At the transition-state theory on CCSD(T)//PBE0-D3(BJ) level, the gas-phase reaction GeMe3(nPr) → GeHMe3 + propene (remark: not checked against measurements) shows a log10 of the high-pressure-limit rate constant in s⁻¹ at 200 °C of -28.9, a log10 of the high-pressure-limit rate constant in s⁻¹ at 300 °C of -21.5 and a log10 of the high-pressure-limit rate constant in s⁻¹ at 400 °C of -16.2.
According to transition-state theory on ωB97M(2)//PBE0-D3(BJ), the gas-phase reaction GaH2(NiPr2) → GaH3 + iPrN=CMe2 (remark: not checked against measurements) has a log10 of the high-pressure-limit rate constant in s⁻¹ at 200 °C of -2.0, a log10 of the high-pressure-limit rate constant in s⁻¹ at 300 °C of 0.7 and a log10 of the high-pressure-limit rate constant in s⁻¹ at 400 °C of 2.6.
At the transition-state theory on ωB97M(2)//PBE0-D3(BJ) level, the gas-phase reaction B(OEt)3 → B(OH)(OEt)2 + C2H4 (remark: not checked against measurements) shows a log10 of the high-pressure-limit rate constant in s⁻¹ at 200 °C of -16.6, a log10 of the high-pressure-limit rate constant in s⁻¹ at 300 °C of -11.2 and a log10 of the high-pressure-limit rate constant in s⁻¹ at 400 °C of -7.4.
At the transition-state theory on ωB97M-V//PBE0-D3(BJ) level, the gas-phase reaction GaH2(NHtBu) → GaH2(NH2) + Me2C=CH2 (remark: not checked against measurements) shows a log10 of the high-pressure-limit rate constant in s⁻¹ at 200 °C of -20.5, a log10 of the high-pressure-limit rate constant in s⁻¹ at 300 °C of -14.5 and a log10 of the high-pressure-limit rate constant in s⁻¹ at 400 °C of -10.3.
At the transition-state theory on PBE0-D3(BJ) level, the gas-phase reaction TaCl4(OEt) → TaCl4(OH) + C2H4 (remark: not checked against measurements) shows a log10 of the high-pressure-limit rate constant in s⁻¹ at 200 °C of -9.5, a log10 of the high-pressure-limit rate constant in s⁻¹ at 300 °C of -5.4 and a log10 of the high-pressure-limit rate constant in s⁻¹ at 400 °C of -2.5.
According to transition-state theory on ωB97M-V//PBE0-D3(BJ), the gas-phase reaction Si(NHiPr)(OMe)3 → Si(NH2)(OMe)3 + propene (remark: not checked against measurements) has a log10 of the high-pressure-limit rate constant in s⁻¹ at 200 °C of -20.3, a log10 of the high-pressure-limit rate constant in s⁻¹ at 300 °C of -14.5 and a log10 of the high-pressure-limit rate constant in s⁻¹ at 400 °C of -10.3.
According to transition-state theory on CCSD(T)//PBE0-D3(BJ), the gas-phase reaction SiH3(NHtBu) → SiH2 + tBuNH2 (remark: not checked against measurements) has a log10 of the high-pressure-limit rate constant in s⁻¹ at 200 °C of -18.7, a log10 of the high-pressure-limit rate constant in s⁻¹ at 300 °C of -13.1 and a log10 of the high-pressure-limit rate constant in s⁻¹ at 400 °C of -9.2.
According to transition-state theory on ωB97M-V//PBE0-D3(BJ), the gas-phase reaction Nb(NEtMe)5 → Nb(NHMe)(NEtMe)4 + C2H4 (remark: not checked against measurements) has a log10 of the high-pressure-limit rate constant in s⁻¹ at 200 °C of -19.1, a log10 of the high-pressure-limit rate constant in s⁻¹ at 300 °C of -13.3 and a log10 of the high-pressure-limit rate constant in s⁻¹ at 400 °C of -9.3.
At the transition-state theory on r2SCAN-D4//PBE0-D3(BJ) level, the gas-phase reaction BH2(OiPr) → BH + iPrOH (remark: not checked against measurements; the saddle lies below the separated products; the program warned about an electronic state) shows a log10 of the high-pressure-limit rate constant in s⁻¹ at 200 °C of -39.5, a log10 of the high-pressure-limit rate constant in s⁻¹ at 300 °C of -29.5 and a log10 of the high-pressure-limit rate constant in s⁻¹ at 400 °C of -22.4.
According to transition-state theory on r2SCAN-D4//PBE0-D3(BJ), the gas-phase reaction ZrCl3(NiPr2) → ZrCl3(NHiPr) + propene (remark: not checked against measurements) has a log10 of the high-pressure-limit rate constant in s⁻¹ at 200 °C of -13.5, a log10 of the high-pressure-limit rate constant in s⁻¹ at 300 °C of -8.7 and a log10 of the high-pressure-limit rate constant in s⁻¹ at 400 °C of -5.2.
According to transition-state theory on ωB97M-V//PBE0-D3(BJ), the gas-phase reaction SiF3(OiPr) → SiF3(OH) + propene (remark: not checked against measurements) has a log10 of the high-pressure-limit rate constant in s⁻¹ at 200 °C of -11.2, a log10 of the high-pressure-limit rate constant in s⁻¹ at 300 °C of -6.8 and a log10 of the high-pressure-limit rate constant in s⁻¹ at 400 °C of -3.7.
At the transition-state theory on ωB97M-V//PBE0-D3(BJ) level, the gas-phase reaction AlH2(nPr) → AlH3 + propene (remark: not checked against measurements; the saddle lies below the separated products) shows a log10 of the high-pressure-limit rate constant in s⁻¹ at 200 °C of 0.5, a log10 of the high-pressure-limit rate constant in s⁻¹ at 300 °C of 2.6 and a log10 of the high-pressure-limit rate constant in s⁻¹ at 400 °C of 4.1.